r2SCAN on HSE06 geometries predicts that Cr on Ga's site in wurtzite GaN (P63mc) (charge 0, spin 3/2, about C1 symmetry, nucleus: Ga with 4 N at 1.92 to 1.95 Å, 3.23 Å from the atom with the most spin) (remark: the isotropic part lacks core polarization; in a test radical the isotropic part was over 25% off the all-electron value) has an A_iso(⁶⁹Ga) of 32.2 MHz and a dipolar hyperfine coupling T(⁶⁹Ga) (A∥ = A_iso + 2T) of 1.35 MHz. DD-PBE0 on HSE06 geometries predicts that Zn on Ga's site in beta-Ga2O3 (C2/m) (charge 0, spin 1/2, on the Ga site with 4 O at a mean 1.84 Å, about Cs symmetry, nucleus: Ga with 6 O at 1.94 to 2.09 Å, 3.71 Å from the atom with the most spin) (remark: the isotropic part lacks core polarization) has an A_iso(⁶⁹Ga) of -3.09 MHz and a dipolar hyperfine coupling T(⁶⁹Ga) (A∥ = A_iso + 2T) of 0.33 MHz. PBEsol on HSE06 geometries gives the vacancy–O complex (VGa–OAs) in GaAs (charge 0, spin 1, about Cs symmetry, nucleus: Ga with 4 As at 2.44 to 2.47 Å, 2.44 Å from the atom with the most spin, mean of 2 alike) (remark: the isotropic part lacks core polarization) an A_iso(⁶⁹Ga) of -10.0 MHz and a dipolar hyperfine coupling T(⁶⁹Ga) (A∥ = A_iso + 2T) of 1.41 MHz. DD-PBE0 on HSE06 geometries gives a Zn antisite on the Ga site (ZnGa) in InGaZnO4 (No. 10) (Ga and Zn ordered in rows, charge +1, spin 1, about Cs symmetry, nucleus: Ga with 5 O at 1.85 to 2.15 Å, 1.93 Å from the atom with the most spin, mean of 2 alike) (remark: the isotropic part lacks core polarization) an A_iso(⁶⁹Ga) of -33.3 MHz and a dipolar hyperfine coupling T(⁶⁹Ga) (A∥ = A_iso + 2T) of 0.48 MHz.